formula  symmetry  system  theory  remark  result  observed
orthorhombic VW  Imma  (001) surface plane, 8.7 Å film  PET-OMAD-S (machine-learned potential)  -  E_surf 3.1 J/m²  -
monoclinic SnGe5Te6  Cm  Al at the Ge position (site 4 of 5), 1 in 15  r2SCAN  -  substitution energy -0.1 eV  -
orthorhombic ordered Hf2Fe2IrRhAl1.5In0.5  Fmm2  -  TPSS  -  density of states N(E) averaged over approximately EF ± 0.4 eV 0.238 states/eV per atom  -
orthorhombic lead dioxide  Pnnm  -  PBEsol  -  a 4.982 Å; cell length b 5.010 Å; lattice parameter c 3.409 Å; ρ 9.335 g/cm^3; mean nearest-neighbour distance 2.175 Å; minimum distance between any two atoms 2.175 Å  PbO2 (P42/mnm): density 9.38 g/cm³ (given as specific gravity)
tetragonal RhCu3Pd2  P4/mmm  -  PBEsol  doubtful  magnetic moment 0.1 μB/atom  -
monoclinic ordered In0.5Al0.5P0.25Sb0.75  Cm  -  HSEsol  -  electron band mass 0.09 mₑ  -
orthorhombic Ta2Ru  Fmmm  -  MACE-MPA-0 (machine-learned potential)  -  second-order elastic constant C44 97.32 GPa; νH 0.369; longitudinal sound velocity vl (polycrystalline) 4.954 km/s; speed of sound (shear waves, polycrystal) 2.254 km/s; θD from the mean sound velocity 296.6 K  -
tetragonal Pt5InBi  P4/mmm  Sb at the Bi position, 1 in 4  r2SCAN  -  substitution energy -0.9 eV  -